Computed values

the gas-phase ion-pair formation e⁻ + Al(vinyl)Cl → AlCl⁻ + C2H3⁺ + e⁻ / PBE0-D3(BJ)//ωB97X-D3(BJ) (remark: not checked against measurements) / thermochemical reaction threshold ΔE(0 K) 10.31 eV
the reaction Si3H8* → SiH3SiH2* + SiH3* on Ni/Si-terminated NiSi(010) (axes b < a < c) / RPBE//rev-vdW-DF2 / E<sub>a</sub>,app (from the gas-phase reactant) 0.40 eV
O3 adsorbed on bare hexagonal La2O3(0001), coverage 0.83 per nm², intact / r2SCAN+rVV10 / E<sub>ad</sub> (negative values indicate attraction to the surface) -1.28 eV
neutral Be atom interacting with a neutral F atom in vacuum, unrestricted formalism, lowest electronic state obtained / scalar-relativistic r2SCAN / total spin squared ⟨S²⟩ at an interatomic distance of 0.25 Å 0.75 / total spin squared ⟨S²⟩ at an interatomic distance of 0.3 Å 0.75 / total spin squared ⟨S²⟩ at an interatomic distance of 0.35 Å 0.75 / total spin squared ⟨S²⟩ at an interatomic distance of 0.4 Å 0.75 / total spin squared ⟨S²⟩ at an interatomic distance of 0.45 Å 0.75 / total spin squared ⟨S²⟩ at an interatomic distance of 0.5 Å 0.75
beta-Ga2O3 in C2/m, Li on Ga's site, on the Ga site with 4 O neighbours at a mean 1.84 Å, net spin 1 μB at charge -1 and 0 μB at charge -2, in a metastable form at charge -2 / DD-r2SCAN (remark: the host also self-traps holes; such values missed their lab check) / PL band width W(0 K) for hole capture by the -2 state 0.53 eV
the reaction cyclo[CH2CH2CH2CH2CH2CH2]* → cyclo[CH2CH2CH2CH2CH2CH]* + H* on Si-terminated tetragonal WSi2(112) / harmonic transition-state theory on r2SCAN+rVV10//rev-vdW-DF2 (remark: the same calculation in rev-vdW-DF2 missed its lab check on barriers) / lg(k<sub>fwd</sub>/s⁻¹) at 200 °C 0.0 / lg(k<sub>fwd</sub>/s⁻¹) at 300 °C 2.1 / lg(k<sub>fwd</sub>/s⁻¹) at 400 °C 3.6 / log10 of the backward rate constant in site⁻¹ s⁻¹ at 300 °C and unit coverages -6.4 / common logarithm of the reaction probability per molecule striking the surface from the gas at 300 °C -9.3
gas-phase dissociative electron attachment e⁻ + TeH(SiMe3) → Te(SiMe3) + H⁻ / CCSD(T)//ωB97X-D3(BJ) (remark: not checked against measurements) / thermochemical reaction threshold ΔE(0 K) 2.02 eV
hafnon (HfSiO<sub>4</sub>), hafnium monovacancy (VHf), N↑ − N↓ equivalent to 0 μB at q = 0 and 1 μB at q = -1 / DFT-r2SCAN (remark: one charge is never the lowest (negative U); this method missed its lab check) / acceptor ionization energy (0/−1) 0.85 eV / E<sub>c</sub> − ε(0/−1) 5.14 eV
gaseous Ni(O2CH), name: (formato)nickel / CCSD(T)//ωB97X-D3(BJ) (remark: not checked against measurements; a ground state's spin is unsure) / adiabatic electron affinity (EA_a) 0.60 eV / negative-ion vertical detachment energy 1.13 eV
Al in place of Hf at the 180° domain wall on (100) in polar orthorhombic (Pca21) Hf0.5Zr0.5O2, with the tetragonal pattern reversed and the polar layers in register, cations ordered in planes that alternate along c, charge -1, defect at (0, 0, 0) of the non-polar parent's cell, one defect per 51 Å² of wall, wall moving with oxygen crossing the cation plane / LDA on r2SCAN+rVV10 geometries (remark: not checked against measurements) / total barrier to moving the same area of domain wall with no defect present 0.138 eV
a-In–Ga–Zn–O with cation ratio In:Ga:Zn = 3:1:2, O atom (neighbours Ga at 1.84 Å (which has 4 O), Ga at 2.05 Å (5 O), Zn at 2.07 Å (5 O), In at 2.30 Å (4 O); 2.94 Å from the defect) at interstitial H (charge -1; as H on metal; nearest metals In at 1.7 Å, Ga at 2.9 Å, In at 3.0 Å, In at 3.4 Å and In at 3.4 Å) / LAK on r2SCAN geometries (remark: such values missed their lab check; a learned potential made the glass; usually not the lowest form at this charge) / electric quadrupole coupling constant C_Q of the O-17 nucleus -3.04 MHz / EFG asymmetry parameter η 0.57
neutral Cs atom interacting with a neutral Os atom in vacuum, lowest electronic state found, interaction energy divided by the bare nuclear Coulomb repulsion / scalar-relativistic r2SCAN (remark: not checked against measurements) / screening function at r = 0.4 Å 0.0584 / screening function at r = 0.45 Å 0.0457 / screening function at r = 0.5 Å 0.0365 / screening function at r = 0.6 Å 0.0243 / screening function at r = 0.7 Å 0.0164 / screening function at r = 0.8 Å 0.0111
second intermediate in the aqueous cleavage of the Ti-N bond of Ti(NH2)3-NHTi(NH2)3 (a cluster model of a nitrogen-rich nitride of Ti) by HF with H3O⁺, 3 further explicit waters, etchant at 1 mol/L, its parts already together, a path on which the metal first binds the new group; at this point: with the bond whole and a new group other than water on the metal / ωB97M-V/SMD//B3LYP-D4 / Wiberg bond index of the Ti–N bond to the leaving group 0.51 / IAO partial charge of the central Ti 1.43 e / IAO partial charge of the leaving nitrogen atom -0.90 e
Ru(10-15) with adsorbed CHCHCCH / optB88-vdW//rev-vdW-DF2 (remark: the same calculation in rev-vdW-DF2 missed its lab check) / ΔE<sub>form</sub> (ref. CH<sub>4</sub>(g) and H<sub>2</sub>(g)) 3.35 eV
SiO2 on Si(001) (model 2), interstitial H (charge -1; 9.1 Å into the Si from the interface; nearest its centre are H at 0.0 Å, Si at 1.7 Å and Si at 2.4 Å) in a stack / PBEsol on HSE06 geometries (remark: atoms' shifts narrowly missed their lab check; one small model of the interface) / defect-induced Si 2p BE shift in the initial-state approximation (one atom, 4.3 Å from the defect center) -0.28 eV / initial-state ΔBE(Si 2p) due to the defect (avg. of 4 atoms, 4.4 Å from defect center) -0.26 eV
polar orthorhombic (Pca21) ZrO2 with Si on 12.5% of the cation sites, with the dopants filling adjacent cation planes in turn, normal to the polar phase's a axis, stress-free, Zr28Si4O64 cell / DFT (LDA) (remark: not checked against measurements) / cell length a 5.144 Å / b lattice parameter 4.975 Å / cell parameter c 5.012 Å
formation of MoO<sub>2</sub>(HCl)N* from MoO<sub>2</sub>(NH)Cl* on the Mo/N-terminated (001) surface of β-Mo<sub>2</sub>N / harmonic transition-state theory on optB88-vdW//rev-vdW-DF2 (remark: the same calculation in rev-vdW-DF2 missed its lab check on barriers; the program warned about an electronic state) / lg(k<sub>fwd</sub>/s⁻¹) at 200 °C -9.5 / lg(k<sub>fwd</sub>/s⁻¹) at 300 °C -5.3 / lg(k<sub>fwd</sub>/s⁻¹) at 400 °C -2.4
SrTiO3 in Pm-3m, cubic perovskite structure, in shear on (110) along [001], other stresses relaxed / DFT-PBEsol (remark: in r2SCAN the structure is unstable, or nearly so, even before it's strained) / true (Cauchy) shear stress when sheared by 1.4% 1.60 GPa / true (Cauchy) shear stress when sheared by 3.5% 4.00 GPa / true (Cauchy) shear stress when sheared by 7% 8.01 GPa / true (Cauchy) shear stress when sheared by 10.5% 12.0 GPa / true (Cauchy) shear stress when sheared by 14% 16.0 GPa / true (Cauchy) shear stress when sheared by 17.5% 19.9 GPa
bare amorphous InGaZnO4, Ti atom (bonded to 4 N, and to O of the surface) of intact adsorbed Ti(NMe2)4, coverage 0.86 per nm² / r2SCAN ΔSCF on r2SCAN+rVV10 geometries (remark: not checked against measurements; one small patch, and a learned potential made the glass; at best metastable, as a reacted form is lower; less sure for a transition metal in a compound) / core-level Ti 2p3/2 binding-energy shift (relative to Ti bonded to 4 N in gaseous Ti(NMe2)4) 1.53 eV / initial-state part of the Ti 2p3/2 shift (relative to Ti bonded to 4 N in gaseous Ti(NMe2)4) 2.59 eV / final-state (screening) part of the Ti 2p3/2 shift (relative to Ti bonded to 4 N in gaseous Ti(NMe2)4) -1.06 eV
O-deficient site (V_O) with added S close to the a-HfO<sub>2</sub>/a-In<sub>2</sub>O<sub>3</sub> interface, in the amorphous In<sub>2</sub>O<sub>3</sub>, 0.6 Å away from interface 1 / DFT-r2SCAN (remark: one site in one model; not checked against measurements) / sulfur binding energy (positive when bound, relative to the free atom) for a charge-conserving reaction at q = 0 3.44 eV
a-TiO<sub>2</sub> with an OH site density of 4.1 sites/nm², reaction [C4H9S]* + TiCl4 → Cl* + [C4H9S]TiCl3 at a full inhibitor layer of butanethiol (bound by BuSH + OH* → C4H9S* + H2O; 2.7 per nm²), less one molecule per cell,, supercell area 1.46 nm², p<sub>gas</sub> = 10 Pa / transition-state theory on r2SCAN+rVV10 (remark: not checked against measurements; in the adsorbed product the ligand only bridges to the surface; no saddle was found; one patch of a glass that a learned potential made; the products lie above the transition state; with estimated vibrations) / log10 of the net rate per site in s⁻¹ at 150 °C, ignoring competing reactions -1.8 / log10 of the net rate per site in s⁻¹ at 250 °C, ignoring competing reactions 2.3 / log10 of the net rate per site in s⁻¹ at 350 °C, ignoring competing reactions 4.0
gas-phase dissociation CF3CF2CH3⁻ (much stretched) → CH3CF2 + CF3⁻, parent molecule: 1,1,1,2,2-pentafluoropropane / ωB97M-V//ωB97X-D3(BJ) (remark: not checked against measurements; the ion is at best metastable) / E<sub>diss</sub> at 0 K 1.41 eV
amorphous indium zinc oxide with an atomic In:Zn ratio of 1:2, Zn atom (bonded to 4 O; 3.46 Å from the defect) at interstitial H (charge +1; as a hydroxyl; nearest metals Zn at 2.3 Å, Zn at 2.4 Å, In at 2.4 Å, Zn at 2.4 Å and In at 2.8 Å) / LAK on r2SCAN geometries (remark: such values missed their lab check; a learned potential made the glass) / nuclear quadrupole coupling constant C_Q of ⁶⁷Zn 34.0 MHz
a-Si<sub>3</sub>N<sub>4</sub> with 4.3 NH<sub>2</sub>/nm² and 4.3 NH/nm², reaction N-H* + MoO2(acac)2 → N-MoO2(acac)* + Hacac (MoO2(acac)2 = bis(acetylacetonato)dioxomolybdenum) at a full inhibitor layer of acetic acid (bound by AcOH + NH2* → C2H3O2* + NH3; 4.3 per nm²), less one molecule per cell,, supercell area 1.16 nm², p<sub>gas</sub> = 10 Pa / transition-state theory on HSE06-D3(BJ)//r2SCAN+rVV10 (remark: not checked against measurements; crowded by its periodic images; its edge-sharing tetrahedra may be unusually reactive; one patch of a glass that a learned potential made; the slab has a lower form; with estimated vibrations) / log10 of the net rate per site in s⁻¹ at 150 °C, ignoring competing reactions -8.9 / log10 of the net rate per site in s⁻¹ at 250 °C, ignoring competing reactions -7.9 / log10 of the net rate per site in s⁻¹ at 350 °C, ignoring competing reactions -7.3
a-SiO<sub>2</sub> with an OH site density of 4.1 sites/nm², reaction O-H* + Ru(chd)(CO)3 → O-Ru(CO)3(chd·H)* (Ru(chd)(CO)3 = tricarbonyl(1,3-cyclohexadiene)ruthenium) at a full inhibitor layer of trimethoxy(propyl)silane (bound by Si(nPr)(OMe)3 + H* → SiC5H13O2* + CH4O; 2.8 per nm²), supercell area 1.45 nm², p<sub>gas</sub> = 10 Pa / transition-state theory on HSE06-D3(BJ)//r2SCAN+rVV10 (remark: not checked against measurements; from a constrained structure, not a true saddle; one patch of a glass that a learned potential made; the slab has a lower form; with estimated vibrations) / base-10 logarithm of the unimolecular rate constant from the adsorbed state in s⁻¹ at 250 °C -46.7
amorphous gallium zinc oxide with an atomic Ga:Zn ratio of 1:2, O atom (bonded to 3 Zn; 2.87 Å from the defect) at interstitial H (charge +1; as a hydroxyl; nearest metals Ga at 2.4 Å, Zn at 2.4 Å, Zn at 2.4 Å, Zn at 2.7 Å and Zn at 2.9 Å) / DFT-r2SCAN (remark: not checked against measurements; a learned potential made the glass; includes a lasting rearrangement of the glass; without the cell's charged background, about 0.2 eV higher per unit of positive charge; with the core hole its sign may differ) / initial-state oxygen 1s core-electron binding energy minus its mean value in the film without defects -0.67 eV / defect-induced initial-state shift in the O 1s binding energy of the same atom -0.14 eV
InP(100)-(2×2), ending in P dimers with one H each, etch step *In + *PH + HF(g) + HF(g) → *In-F + *PH-H + HF(g) (HF splitting its H-F bond over In and PH, with a second HF as the proton's relay), 1.39 nm^2 surface supercell / HSE06-D3(BJ)//r2SCAN+rVV10 (remark: not checked against measurements) / forward activation barrier starting from the adsorbed reactant 0.92 eV / saddle-point energy relative to the separated reactants -0.03 eV / E<sub>a</sub>,rev (from an intermediate) 0.85 eV
ZnCu<sub>2</sub>Zr in Fm-3m, relaxed using the r2SCAN functional / DFT-r2SCAN / ballistic conductance per unit area across the (001) plane 0.473 ×10¹⁵ S/m² / ballistic conductance per unit area across the (110) plane 0.497 ×10¹⁵ S/m² / ballistic conductance per unit area across the (111) plane 0.513 ×10¹⁵ S/m²
gas-phase reaction B(NEtMe)3 → B(NEtMe)2 + NEtMe / a collision-limit estimate on CCSD(T)//PBE0-D3(BJ) (remark: not checked against measurements) / log10 of the upper-bound first-order rate constant (s⁻¹) in the high-pressure limit at 200 °C -28.6 / log10 of the upper-bound first-order rate constant (s⁻¹) in the high-pressure limit at 300 °C -19.9 / log10 of the upper-bound first-order rate constant (s⁻¹) in the high-pressure limit at 400 °C -13.8
a-In–Ga–Zn–O with cation ratio In:Ga:Zn = 5:1:3, Zn atom (neighbours O at 1.94, 2.00, 2.02 and 2.21 Å; H at 1.69 Å; nearest metal In at 2.91 Å; 1.69 Å from the defect) at interstitial H (charge 0; as H on metal; nearest metals Zn at 1.7 Å, In at 2.2 Å, Zn at 2.6 Å, Ga at 3.0 Å and Ga at 3.2 Å) / LAK on r2SCAN geometries (remark: a learned potential made the glass; the structure isn't a minimum in HSE06; this form is never the stable one in HSE06) / integrated s spin density within the atom's PAW sphere -0.011 electrons / p-orbital spin population in the atom's PAW sphere 0.005 electrons / d contribution to the atomic spin moment inside the PAW sphere 0.088 electrons
monoclinic ZrO<sub>2</sub>(010) slab contacted on both sides by TiN(001), Zr atom (bonded to 5 O at 1.94 to 2.24 Å; 3.1 Å into the monoclinic ZrO2(010) from the electrode's outer plane) in a stack / r2SCAN ΔSCF (remark: atoms' shifts narrowly missed their lab check; one small model of the interface; the stack has a lower, rebuilt form; the stack's own moments are left out; a final state screened by an electron from the metal, up to 1 eV under the poorly screened one; the oxide's binding energies are probably too high) / Fermi-referenced Zr 3d binding energy of the solid minus the vacuum-referenced value for ZrF<sub>4</sub> gas -9.08 eV
TiSi<sub>2</sub> in Fddd, free-standing 1.32 nm diameter [010] nanowire, bulk lattice parameters ordered a < b < c, periodic unit Ti<sub>27</sub>Si<sub>54</sub> with 81 atoms / PBEsol on rescaled r2SCAN geometries (remark: not checked against measurements; partly reconstructed from the ideal cut) / energy ΔE above the bulk crystalline phase (T = 0 K) 0.557 eV atom⁻¹ / energy relative to bulk, normalised to the nominal surface area (T = 0 K) 2.13 J m⁻²